## aqueous-phase Ge–O bond breaking by the OH⁻ anion in germanium silicate modeled by the GeF3-OSi(OH)3 cluster, 3 added explicit waters, c(etchant) = 1 mol/L, along the associative path
ωB97M-V/C-PCM//B3LYP-D4 results
remark: this method missed its lab check
Gibbs free energy at 25 °C of adduct intermediate Int5 referenced to the infinitely separated reactants: -122.8 kJ mol⁻¹
Gibbs free energy of TS6 (Ge-O bond cleavage) relative to the separated reactants at 25 °C: -119.0 kJ mol⁻¹
G(product complex) − G(separated reactants) at 25 °C: -136.6 kJ mol⁻¹